Simulation summary

Formula  Case  Functional  Remark  Domain-wall energy [mJ/m²]  Average activation energy per unit wall area for moving a flat domain wall by one step [mJ/m²]
180° domain wall on the (11-20) plane in wurtzite Al0.917B0.083N  the armchair inversion boundary, one random arrangement of 240 sites  PBEsol on r2SCAN+rVV10 geometries  not checked against measurements  304  252